We ran r²SCAN on Mg3Zn4Al2 (C2/m) and found that its volume is 17.3 Å³ per atom.
When CoIrAs6 (#12) is calculated with r²SCAN, the nearest neighbours (Co–As) is 2.34 Å and the nearest neighbours (Ir–As) is 2.43 Å.